Computed values

Q: What does r2SCAN give for a regular Si-O bond near the interface of orthorhombic Hf0.5Zr0.5O2(100) on amorphous SiO2 (0.6 Å into the amorphous SiO2 from interface 1, total charge 0, reaction: among the atoms of Si-O + NH3, a step that breaks Hf-O, Hf-O and N-H and forms Hf-O and O-H) (remark: one path at one site in one model; a more direct path may be much lower; not checked against measurements)?
A: The energy of the transition state relative to the neutral site alone and NH3 in the gas is 1.16 eV.

Task: estimate the r2SCAN+rVV10 result for a regular Si-N bond near the nitrided SiO2/4H-SiC interface on the polar faces (0.3 Å into the amorphous SiO2 from interface 1, the Si face, (0001), of 4H-SiC against nitrided SiO2, total charge 0, reaction: Si-N + NH3 → Si-NH2 + H-N) (remark: one path at one site in one model; more than one step, with one saddle converged; not checked against measurements).
Answer: energy of the transition state relative to the neutral site alone and NH3 in the gas 2.85 eV

Q: What does HSE06 give for a regular Ge-Ge bond near the Ge(001)/GeO2 interface (nitrided GeO2) (1.1 Å into the Ge from interface 2, total charge 0, reaction: among the atoms of Ge-Ge + NH3, a step that breaks Ge-N, Ge-Ge and N-H and forms Ge-H, Ge-H, Ge-O and Ge-N) (remark: one path at one site in one model; a more direct path may be much lower; an end point may not be fully relaxed; more than one step, with one saddle converged; not checked against measurements)?
A: The energy of the transition state relative to the neutral site alone and NH3 in the gas is 2.65 eV.